crystal & case & functional & remark & Ca segregation energy from the middle of the slab, negative values favourable [eV per Ca] \\
\hline
a free-standing (0001) film of 7 cation layers cut from wurtzite (P63mc) ZnO & 2×2 cell, with 2 × (OH⁻ added on the positive face and H⁺ added on the negative face), doped with 1 Ca for Zn per 36 Å² cell, dopants in the outermost cation layer at the polarization's negative face & r2SCAN+rVV10 & this method missed its lab check & -0.189 \\
unsupported 6-cation-layer (100) slab cleaved from ferroelectric o-HfO$_2$ (Pca21) & polar axis c, 1×2 cell, bare, doped with 1 Ca for Hf and 1 O vacancy per 51 Å² cell, dopants in the second cation layer & LDA on r2SCAN+rVV10 geometries & the same calculation in r2SCAN+rVV10 missed its lab check; includes a move of the O vacancy to the surface; the doped film is only metastable with the dopants in the middle; includes a rearrangement of a face with the dopants in the middle & -0.838 \\